Calculated properties

diffusion of Ti along the fcc Rh Σ5 (210)[001] symmetric tilt GB / RPBE (remark: the same calculation in r2SCAN missed its lab check) / E_seg relative to the most stable bulk Rh site (negative = bound) -0.06 eV
Re diffusion along the coincidence interface of Rh(111) with Ti-terminated TiN(111), matched at 16:13 surface cells, rotated by 13.9°, TiN strained by -0.4% and -0.4% / RPBE (remark: the same calculation in r2SCAN missed its lab check; an idealized interface; metastable, as the host can rebuild around the defect; not relaxed in its magnetic state) / E_seg relative to the most stable bulk Rh site (negative = bound) 0.20 eV
diffusion of F along the Rh(111)–TaN(0001) coincidence boundary, with N-terminated WC-type TaN, matched at 16:13 surface cells, rotated by 13.9°, TaN strained by 1.5% and 1.5% / DFT-PBEsol (remark: the same calculation in r2SCAN missed its lab check; an idealized interface; some host atoms leave their sites in the lowest form; the defect probably lies lower away from the interface) / E_seg relative to the most stable bulk Rh site (negative = bound) -1.82 eV
Si diffusion along the Rh(111)/β-Si₃N₄(0001) coincidence interface, matched at 25:3 surface cells, rotated by 30°, Si3N4 strained by 2% and 2% / RPBE (remark: the same calculation in r2SCAN missed its lab check; an idealized interface) / E_seg relative to the most stable bulk Rh site (negative = bound) -0.83 eV